ZnAgIn2Al6 (Amm2, orthorhombic) by BEEF-vdW → DOS within ~0.4 eV of E_F 0.354 states/eV per atom, G_VRH 27.34 GPa, E_VRH 70.62 GPa, Γ-point frequency of the computational cell's topmost phonon branch 349.5 cm⁻¹, excess enthalpy over a mechanical mixture of Cm ZnInAl3 and Cm AgInAl3 -1.396 meV/atom, Voigt-Reuss-Hill Poisson ratio ν_VRH 0.291